Computed values

rhombohedral ordered Cd0.25Hg0.75Te (R3m), neutral missing Hg atom (site 1 of 3), 32-atom cell by r2SCAN -> mean outward shift of the defect site's first shell of neighbours -0.234 Å, largest shift of a host atom 0.258 Å
monoclinic ordered GeS0.25Se0.75 (P2_1/m), neutral missing Se atom (site 1 of 3), 32-atom cell by r²SCAN+rVV10 -> mean outward shift of the defect site's first shell of neighbours -0.453 Å, largest shift of a host atom 0.586 Å